According to r²SCAN, with a core hole, rhombohedral KHf$_{4}$Se$_{8}$ (R-3m) (element: Se) has a mean Se 3d5/2 core-level binding energy from core-hole calculations of 54.20 eV and a span of 3d5/2 XPS binding energies over all selenium sites of 0.14 eV.